When La2LuAlO6 in I4/m is calculated with B3LYP, the computed lowest direct band-gap energy E_dir is 5.191 eV and the median energy of optical excitations is 10.62 eV. When In2GaAlO6 in Cm is calculated with r²SCAN, the computed lowest direct band-gap energy E_dir is 2.584 eV.